Calculated properties

formula & symmetry & method & remark & result \\
\hline
orthorhombic PbHg$_{2}$ZnTeS$_{3}$ & #25 & r²SCAN & - & hole effective mass m$_{h}$* harmonically averaged over directions 0.470 m₀; maximum phonon frequency at Γ (simulation cell) 301.0 cm^-1; mixing enthalpy with respect to Pmm2 PbHg$_{2}$ZnTe$_{4}$ and Pmm2 PbHg$_{2}$ZnS$_{4}$ -0.037 meV/atom \\
Ni2SnO4 & Fd-3m & r²SCAN & not the ground state & hole effective mass m$_{h}$* harmonically averaged over directions 2.046 m₀; maximum phonon frequency at Γ (simulation cell) 678.1 cm^-1; largest atomic spin magnetic moment 1.673 Bohr magnetons \\
trigonal SrAl$_{2}$C$_{2}$ & #164 & LMBJ & - & hole effective mass m$_{h}$* harmonically averaged over directions 0.495 m₀ \\
rhombohedral Lu$_{2}$ScF$_{9}$ & #148 & GGA-PBEsol & - & hole effective mass m$_{h}$* harmonically averaged over directions 2.439 m₀; Voigt–Reuss–Hill shear modulus 44.65 GPa; Young's modulus (Voigt–Reuss–Hill average) 115.9 GPa; maximum phonon frequency at Γ (simulation cell) 558.3 cm^-1; mixing enthalpy with respect to P$\bar{3}$m1 LuF$_{3}$ and P$\bar{3}$m1 ScF$_{3}$ 3.833 meV/atom; polycrystalline Poisson's ratio ν (Hill average) 0.298 \\
monoclinic Rb$_{2}$PbCd$_{2}$S$_{4}$ & #12 & r²SCAN & - & hole effective mass m$_{h}$* harmonically averaged over directions 1.210 m₀ \\
tetragonal Ba$_{2}$Sr$_{2}$P$_{2}$O & #139 & r²SCAN & - & hole effective mass m$_{h}$* harmonically averaged over directions 0.357 m₀ \\
rhombohedral Bi$_{3}$ScSe$_{3}$Te$_{3}$ & #160 & r2SCAN+D3(BJ) & - & hole effective mass m$_{h}$* harmonically averaged over directions 0.872 m₀ \\
monoclinic NiS$_{6}$F$_{2}$ & #12 & HLE16 & doubtful & hole effective mass m$_{h}$* harmonically averaged over directions 2.269 m₀ \\
tetragonal AuPO$_{4}$ & #82 & optB88-vdW & doubtful & hole effective mass m$_{h}$* harmonically averaged over directions 2.813 m₀ \\
tetragonal Ca$_{4}$AsPO & #107 & AM05 & - & hole effective mass m$_{h}$* harmonically averaged over directions 0.376 m₀ \\
tetragonal Mg$_{2}$SnGeP$_{4}$ & #82 & GGA-PBEsol & - & hole effective mass m$_{h}$* harmonically averaged over directions 0.291 m₀; Voigt–Reuss–Hill shear modulus 27.98 GPa; Young's modulus (Voigt–Reuss–Hill average) 73.32 GPa; elastic tensor component C$_{11}$ 92.83 GPa; elastic tensor component C$_{12}$ 49.60 GPa \\
Rb4TeSeS4 & Cm, #8 & optB88-vdW & - & hole effective mass m$_{h}$* harmonically averaged over directions 1.692 m₀ \\